oxygen solute at the Σ11[1-10](113) symmetrical tilt grain boundary in face-centered cubic copper (minimum-energy interstitial configuration, one solute per 0.85 nm²) was studied in DFT-r2SCAN (remark: this method missed its lab check), where its energy change on moving the solute from an interstitial site in bulk Cu to the segregation site equals -0.69 eV.